DFT results

clean m-ZrO2(-111), surface O atom (bonded to N of the adsorbate; 2.7 Å above the adsorbate-free surface's top heavy atom) beside reacted NF3 (split into NO (with O from the slab, with no bond to the surface) and 3 × F (on Zr)), surface coverage 0.75 nm⁻² / r2SCAN on r2SCAN+rVV10 geometries (remark: other products may be lower) / Q_Bader of O (ground state): -0.59 e
alpha-alumina, Si_Al defect, charge -1, atom: O with 1 Si at 1.72 Å and 3 Al at 1.94 to 2.06 Å, 1.7 Å from the defect / r2SCAN / QTAIM atomic charge of O in the ground state: -1.69 e / Bader charge difference Δq of O (defective minus pristine crystal): -0.02 e
InGaZnO4 [P2/m], Si on Ga's site next to a vacancy of In, Ga and Zn ordered in rows, charge -2, on the In site with 6 O at 2.15 to 2.21 Å, atom: O with 1 Zn at 1.89 Å and 2 In at 2.05 to 2.06 Å, 2.4 Å from the defect / r2SCAN / QTAIM atomic charge of O in the ground state: -1.25 e / Bader charge difference Δq of O (defective minus pristine crystal): 0.03 e
hydroxylated (0001) surface of wurtzite ZnO with 5.6 bridging OH groups per nm², surface O atom (bonded to H and 2 Zn; accepting an H bond from O; 0.2 Å above the adsorbate-free surface's top heavy atom) beside the adsorbed product of the step O-H* + GaEt3 → O-GaEt2* + C2H6, surface coverage 0.92 nm⁻² / r2SCAN on r2SCAN+rVV10 geometries (remark: the slab has an unscreened polarization field; the product may have lower forms) / Q_Bader of O (ground state): -1.27 e / Bader charge of O with the core hole (hole charge included): -0.80 e
amorphous HfO2 with 6.7 OH groups/nm², O atom (bonded to 2 H, and to Hf of the surface; donating an H bond to O) of intact adsorbed H2O, surface coverage 0.84 nm⁻² / r2SCAN on r2SCAN+rVV10 geometries (remark: one small patch, and a learned potential made the glass) / Q_Bader of O (ground state): -1.30 e / Bader charge of O with the core hole (hole charge included): -0.82 e / ΔN_Bader of the adsorbate (core-hole state minus ground state, overestimates charge transfer): 0.22
α-cristobalite SiO2(101) surface with 4.9 single silanol groups per nm², surface O atom (bonded to H and Si, and to Hf of the adsorbate; level with the adsorbate-free surface's top heavy atom) beside the adsorbed product of the step O-Hf(NEtMe)3* → O-Hf(NEtMe)(NMeCHMe)* + HNEtMe (earlier: Hf(NEtMe)4 binds at O-H and loses NEtMe as HNEtMe), surface coverage 0.61 nm⁻² / r2SCAN on r2SCAN+rVV10 geometries (remark: the product may have lower forms) / Q_Bader of O (ground state): -1.45 e / Bader charge of O with the core hole (hole charge included): -0.89 e
hydroxylated anatase TiO2(001) surface (4.7 terminal OH/nm²), O atom (in C9H21O3Ti; bonded to C and Ti; accepting an H bond from O; one of 3 alike) of the adsorbed product of the step O-H* + Ti(OiPr)4 → O-Ti(OiPr)3* + iPrOH, surface coverage 0.78 nm⁻² / r2SCAN on r2SCAN+rVV10 geometries (remark: the real surface's full reconstruction is left out; the product may have lower forms) / Q_Bader of O (ground state): -1.17 e / Bader charge of O with the core hole (hole charge included): -0.71 e / ΔN_Bader of the adsorbate (core-hole state minus ground state, overestimates charge transfer): 0.19 / spread of the O 1s initial-state shifts across like atoms (highest minus lowest): 0.24 eV
cubic indium oxide, As_In defect, defect charge +2, at the In position coordinated by 6 oxygen atoms at 2.18 Å / r2SCAN / mean Bader charge on 6 O atoms at 1.9 Å from the defect centre: -1.23 e / mean Bader charge on 6 In atoms at 3.3 Å from the defect centre: 1.92 e / mean Bader charge on 3 In atoms at 3.8 Å from the defect centre: 1.93 e